Simulation summary

With r2SCAN, we obtain for N on O's site next to Si on La's site in hexagonal La2O3 (P-3m1) (charge 0, at a 4-fold site of O, C1 but nearly Cs symmetry, local vibrational mode: the 2nd highest of 5) a fraction of the mode's kinetic energy localized on the defect's Si atom of 0.46, a KE(O)/KE(mode) for O at 1.68 Å from defect Si (higher ratio of 2 such atoms) of 0.29, a KE(O)/KE(mode) for O at 1.68 Å from defect Si (lower ratio of 2 such atoms) of 0.22 and a tilt of the defect Si atom's oscillation direction away from the c-axis of 88 °.